First-principles data

EAM (force field) predicts that monoclinic Co<sub>2</sub>NiCu in P2<sub>1</sub>/m (+3% uniaxial strain along [100], other dimensions held) has a strain energy E<sub>s</sub> of 7.920 meV per atom and a uniaxial stress (tension positive) of 7.080 GPa.

MACE-MPA-0 (machine-learned potential) gives tetragonal TiNi<sub>5</sub>Cu<sub>2</sub> in I4/mmm (-0.8% biaxial strain in the (001) plane) a strain energy E<sub>s</sub> of 0.869 meV per atom and a mean biaxial stress (tension positive) of -1.534 GPa.

r2SCAN+D3(BJ) gives W3MoSe4Te4 in Cm (+2% uniaxial strain along [100]) a strain energy E<sub>s</sub> of 0.988 meV per atom and a uniaxial stress (tension positive) of 0.729 GPa.

GFN1-xTB (tight binding) gives cubic Rh<sub>7</sub>Ag in Fm-3m (+2.4% biaxial strain in the (001) plane) a strain energy E<sub>s</sub> of 11.88 meV per atom and a mean biaxial stress (tension positive) of 4.657 GPa.

SevenNet-0 (machine-learned potential) predicts that monoclinic Mg<sub>2</sub>CrTaN<sub>4</sub> in P2/m (+0.75% uniaxial strain along [100]) has a strain energy E<sub>s</sub> of 0.390 meV per atom and a uniaxial stress (tension positive) of 1.691 GPa.

MEAM (force field) predicts that Pt7Cu in Fm-3m (-2% uniaxial strain along [111]) has a strain energy E<sub>s</sub> of 3.998 meV per atom and a uniaxial stress (tension positive) of -4.381 GPa.

r2SCAN+D3(BJ) gives monoclinic ordered In<sub>0.25</sub>Ga<sub>0.75</sub>Te<sub>0.5</sub>Se<sub>0.5</sub> in Cm (-1% uniaxial strain along [010]) a strain energy E<sub>s</sub> of 0.690 meV per atom and a uniaxial stress (tension positive) of -0.740 GPa.

MACE-MPA-0 (machine-learned potential) predicts that rhombohedral MnCr<sub>2</sub>SiSe<sub>6</sub> in R3 (+2% biaxial strain in the (0001) plane) has a strain energy E<sub>s</sub> of 5.810 meV per atom and a mean biaxial stress (tension positive) of 2.225 GPa.